Calculated properties

Ba2TiPbO6 [Fm-3m]
functional: LDA
remark: doubtful: it includes the strain energy of another functional's geometry
E_form: -2.82 eV atom⁻¹

La2CuO2 [I4/mmm], with the lattice vectors of La2ZnO2
functional: LDA
D(E) averaged from about 0.2 eV below to about 0.2 eV above E_F: 0.419 states/eV per atom

Mg2TaPt3 [P4/mmm]
functional: PBEsol
D(E) averaged from about 0.2 eV below to about 0.2 eV above E_F: 0.407 states/eV per atom
Hill shear modulus: 84.11 GPa
VRH Young's modulus: 215.2 GPa
C11: 308.3 GPa
C12: 77.84 GPa
C13: 121.0 GPa

Ba2TlInBr5Cl [P1]
functional: PBEsol
mean atomic volume: 40.0 Å³ per atom

Pb5SnTe6 [C2/m]
functional: PET-MAD-S 1.6 (machine-learned potential)
remark: without LO-TO splitting
highest-frequency Γ mode without LO–TO splitting: 107 cm⁻¹

Cu2HgPbS2Te2 [Fmm2]
functional: MS-PBEl
remark: doubtful: it includes the strain energy of another functional's geometry
E_form: -0.08 eV atom⁻¹

CaSiN2 [I-42d]
functional: HSE06+BSE
binding energy E_bind of the lowest momentum-direct exciton: 0.649 eV
spectral position of the lowest-energy bright exciton: 4.892 eV
refractive index n at 589 nm with electron-hole interaction: 2.222

SrZrN2 [R-3m], +1.2% equibiaxial strain in (0001)
functional: PBEsol
total energy per atom referenced to zero strain: 4.562 meV/atom
average of the two in-plane principal stresses (tension taken as positive): 4.300 GPa

NbCo2Cu [P4/mmm]
functional: OFR2
E_form: -0.08 eV atom⁻¹

Na3Ag3Sb2 [R-3m]
functional: r²SCAN+SOC
E_form: -0.33 eV atom⁻¹

CuAgCdSnS4 [I-4]
functional: HSE12
m_e*: 0.17 m0

Li2BaMg2Ga2 [R-3m]
functional: PBEsol
B_0: 32 GPa

NbIrCo2 [P4/mmm]
functional: r2SCAN
lattice constant a: 3.728 Å
c-axis length: 3.696 Å
density: 13.03 g/cc
average distance from each atom to its closest neighbor: 2.625 Å
minimum first-shell coordination distance d_min of Ir: 2.625 Å
largest Ir–ligand distance in the first coordination shell: 2.636 Å

In4NPAs2 [Amm2]
functional: PBEsol
mean atomic volume: 23.9 Å³ per atom

GaAl3P2Sb2 [R3m], +2.4% [11-20]/[1-100] shear strain
functional: PBEsol
total energy per atom referenced to zero strain: 1.210 meV/atom
shearing stress: 0.762 GPa

AgGa2AsS2 [I-4m2], under 1 GPa
functional: MACE-MPA-0 (machine-learned potential)
mean atomic volume: 22.6 Å³ per atom